Task: estimate the r²SCAN result for Y5CuGa4 (P4/mmm).
Answer: field gradient Vzz (Cu) 0.27 ×10²¹ V/m², field gradient's asymmetry (Cu) 0.00, quadrupole coupling size (Cu) 1.42 MHz and highest NQR line (Cu) 0.710 MHz

Q: What does r²SCAN give for Ni3Pd12Zn (P4/mmm)?
A: The field gradient Vzz (Zn) is 0.08 ×10²¹ V/m², the field gradient's asymmetry (Zn) is 0.00, the quadrupole coupling size (Zn) is 0.244 MHz and the highest NQR line (Zn) is 0.073 MHz.

Q: What does r²SCAN give for Ta2VMn3 (P6_3/mmc)?
A: The field gradient Vzz (Ta) is -2.93 ×10²¹ V/m², the field gradient's asymmetry (Ta) is 0.30, the quadrupole coupling size (Ta) is 225 MHz, the highest NQR line (Ta) is 47.7 MHz, the field gradient Vzz (V) is -2.51 ×10²¹ V/m² and the field gradient's asymmetry (V) is 0.21.

Q: What does r²SCAN give for Pd2PtZn (P4/mmm)?
A: The field gradient Vzz (Pd) is 3.70 ×10²¹ V/m², the field gradient's asymmetry (Pd) is 0.00, the quadrupole coupling size (Pd) is 59.0 MHz, the highest NQR line (Pd) is 17.7 MHz, the field gradient Vzz (Zn) is -1.12 ×10²¹ V/m² and the field gradient's asymmetry (Zn) is 0.00.

Task: estimate the r²SCAN result for TiRhSn (P6_3/mmc).
Answer: field gradient Vzz (Sn) 14.0 ×10²¹ V/m² and field gradient's asymmetry (Sn) 0.00

Task: estimate the r²SCAN result for Ti3Pd4Al (Pmma).
Answer: field gradient Vzz (Al) 0.41 ×10²¹ V/m², field gradient's asymmetry (Al) 0.92, quadrupole coupling size (Al) 1.44 MHz and highest NQR line (Al) 0.385 MHz

Q: What does r²SCAN give for Ta6CoRh5 (Immm)?
A: The field gradient Vzz (Co) is -0.94 ×10²¹ V/m², the field gradient's asymmetry (Co) is 0.37, the quadrupole coupling size (Co) is 9.57 MHz and the highest NQR line (Co) is 2.02 MHz.

Task: estimate the r²SCAN+rVV10 result for C16H15N3O (P-1).
Answer: field gradient Vzz (O) -13.8 ×10²¹ V/m², field gradient's asymmetry (O) 0.52, quadrupole coupling size (O) 8.56 MHz and highest NQR line (O) 2.45 MHz

Q: What does r²SCAN give for HgGeTeO6 (P312)?
A: The field gradient Vzz (Ge) is 1.91 ×10²¹ V/m², the field gradient's asymmetry (Ge) is 0.00, the quadrupole coupling size (Ge) is 9.06 MHz, the highest NQR line (Ge) is 1.51 MHz, the field gradient Vzz (Te) is 4.58 ×10²¹ V/m² and the field gradient's asymmetry (Te) is 0.00.

Q: What does r²SCAN give for PbSb2O6-type calcium metaantimonate (P-31m)?
A: The field gradient Vzz (Ca) is -0.78 ×10²¹ V/m², the field gradient's asymmetry (Ca) is 0.00, the quadrupole coupling size (Ca) is 0.768 MHz, the highest NQR line (Ca) is 0.165 MHz, the field gradient Vzz (Sb) is 4.90 ×10²¹ V/m² and the field gradient's asymmetry (Sb) is 0.00.

Task: estimate the r²SCAN result for La3AuAl3Ge2 (P-62m).
Answer: field gradient Vzz (La) 5.17 ×10²¹ V/m², field gradient's asymmetry (La) 0.02, quadrupole coupling size (La) 25.8 MHz, highest NQR line (La) 5.52 MHz, field gradient Vzz (Al) 1.02 ×10²¹ V/m² and field gradient's asymmetry (Al) 0.60

Task: estimate the r²SCAN+rVV10 result for C15H17FN2O2 (P-1).
Answer: field gradient Vzz (F) 27.8 ×10²¹ V/m² and field gradient's asymmetry (F) 0.15